At the RPBE//r2SCAN+rVV10 level, the etch step (*Ge)2(*GeH)GeF + HF(g) → (*Ge)2GeF2 + *GeH2 (HF breaking the Ge-Ge dimer bond) on Ge(100)(2×1) with two H atoms per dimer (one on each Ge) (1.28 nm² cell) (remark: not checked against measurements) shows an initial-state adsorption energy E$_{ad}$ (negative for binding) of -0.19 eV and a ΔE$_{rxn}$ from isolated reactants to product of -0.16 eV.
At the RPBE//r2SCAN+rVV10 level, the etch step (*O)2(*S)SiF + HF(g) → (*O)2SiF2 + *SH (HF breaking the Si-S back bond; S in place of one of the site's O neighbours) on α-cristobalite SiO$_2$(101) at a single-silanol coverage of 4.9 groups/nm² (1.63 nm² cell) (remark: not checked against measurements) shows an initial-state adsorption energy E$_{ad}$ (negative for binding) of -0.43 eV and a ΔE$_{rxn}$ from isolated reactants to product of 0.61 eV.
According to HSE06-D3(BJ)//r2SCAN+rVV10, the reaction Si3H8(g) → SiH(SiH3)2* + H* (dissociative adsorption) at neighbouring atoms of two dimers in one row (bare Si and bare Si) on otherwise H-terminated Si(001)-(2×1) (2.36 nm² cell) (remark: not checked against measurements) has a pre-reaction adsorption energy, negative when bound of -0.74 eV and an energy of reaction, from isolated reactants to product of -3.04 eV.
At the ωB97M-V//r2SCAN+rVV10 with a CCSD(T) cluster correction level, the reaction PH3(g) → PH2* + H* (dissociative adsorption; PH2 goes to the Si atom and H to the Ge atom) at the two atoms of one dimer (bare Si and bare Ge) on otherwise H-terminated Si(001)-(2×1) (2.36 nm² cell) (remark: not checked against measurements) shows a pre-reaction adsorption energy, negative when bound of -1.13 eV and an energy of reaction, from isolated reactants to product of -2.17 eV.
According to rev-vdW-DF2//r2SCAN+rVV10, the etch step (*N)SiF3 + NH3(g) → *NH + SiF3(NH2)(g) (NH3 breaking the last Si-N back bond; once the site has reacted with 2 HF) on β-Si$_3$N$_4$ (0001) slab with 6.0 surface NH$_2$ and 6.0 surface NH per square nanometer (1.50 nm² cell) (remark: not checked against measurements) has a binding energy of the reactant on the surface before reaction (negative if bound) of -0.56 eV, an energy of the separated products relative to the separated reactants of 0.10 eV and a ΔE$_{rxn}$ (separated reactants → separated products, most favourable site found) of -0.02 eV.
At the rev-vdW-DF2//r2SCAN+rVV10 level, the reaction NH2(g) + H* → NH3(g) (abstraction by a radical) at a surface C atom at a step's edge on H-covered 4H-SiC(0001) with bilayer steps (2.62 nm² cell) (remark: not checked against measurements) shows a pre-reaction adsorption energy, negative when bound of -0.21 eV, a reaction energy with both reactants and products at infinite separation of -0.50 eV, a pre-desorption reaction energy, from separated reactants to adsorbed products of -0.73 eV and a desorption energy of the volatile product of 0.24 eV.
At the r2SCAN+rVV10 level, the reaction O-H* + SiMe3(NMe2) → O-SiMe3* + HNMe2 (first ligand exchange) on hydroxylated monoclinic ZrO2(-111), with 2.3 terminal OH, 2.3 bridging OH and 2.3 H2O per nm² (1.33 nm² cell) (remark: not checked against measurements) shows a reactant E$_{ad}$ (negative for exothermic adsorption) of -0.82 eV, an E$_{rxn}$ (non-interacting reactants to non-interacting products) of -0.71 eV, a ΔE$_{rxn}$ (separated reactants → separated products, best site found) of -0.92 eV, a pre-desorption reaction energy E$_{rxn}$ (vs. separated reactants) of -1.36 eV and an energy of desorption of the volatile reaction product of 0.65 eV.
At the rev-vdW-DF2//r2SCAN+rVV10 level, the reaction B2H6(g) → BH3* + BH3(g) (dissociative adsorption; one BH3 stays on the Si atom) at the two atoms of one dimer (bare Si and bare P) on otherwise H-covered Si(001)-2×1 (2.36 nm² cell) (remark: not checked against measurements) shows a pre-reaction adsorption energy, negative when bound of -0.24 eV, a reaction energy with both reactants and products at infinite separation of 1.04 eV and a reaction energy ΔE, separated reactants → separated products, at the most favorable site found of 0.74 eV.
At the RPBE//r2SCAN+rVV10 level, the ligand transfer F* + Al(CH3)3 → CH3* + AlF(CH3)2, which hands CH3 to a top Hf atom (originally bonded to 6 F) on HfF$_4$ (100) surface (1.52 nm² cell) (remark: not checked against measurements) shows a binding energy of the reactant on the surface before reaction (negative if bound) of -0.16 eV, an energy of the separated products relative to the separated reactants of 0.33 eV, an energy of the adsorbed product state with respect to the separated reactants of -0.29 eV and an energy to desorb the gaseous product of 0.61 eV.